Computed values

- Ru9Ir [P-6m2]: PET-OMat-S (machine-learned potential) bulk modulus B 301 GPa
- CaAgAs [P63mc]: GGA-PBEsol bulk modulus B 59 GPa
- BaHfO8Ta2 [P-3m1]: GGA-PBEsol bulk modulus B 67 GPa
- AlCu2Rh2Ti3 [Pmm2]: PET-OMat-S (machine-learned potential) bulk modulus B 136 GPa